Sr5Cd3Sb3F7 (space group P4/nmm, #129), carriers: holes; HSE06 (remark: or more); hole mass in HSE06, in the heaviest direction: 50 mₑ